Simulation summary

According to HSE06, quartz-type GeO2 (under +4.5% shear between [1-100] and [11-20]) has a calculated min. direct gap of 5.464 eV. Experiment gives unstrained GeO2 (hexagonal, quartz type, P3121) a band gap of 6.6 eV. At the r2SCAN+D3(BJ) level, AgAuCl4 [C2/c] (biaxially strained by +2% in the (001) plane) shows an E_strained − E_unstrained of 0.883 meV/atom and a mean in-plane stress (negative in compression) of 0.273 GPa. According to PBEsol, Zr2Pt3Al [R-3m] has an elastic tensor component C33 of 355.6 GPa, an elastic tensor component C44 of 40.82 GPa, a Drude plasma energy ħω_p averaged over directions of 3.278 eV, a ħω_p,ab of 3.211 eV, a c-axis Drude plasma frequency of 3.407 eV and a ρ_0λ averaged over transport directions of 12.72 10⁻¹⁶ Ω m². At the rMS-RPBEl level, V3W5 [Im-3m] shows an atomic volume of 14.8 Å3/atom.